Computed values

With HSE06, we obtain for the point defect V_Si in CNAS (Ca3Al3NbSi2O14) an E(3-/4-) - E_VBM of 4.06 eV and an E_CBM - E(3-/4-) of 1.53 eV.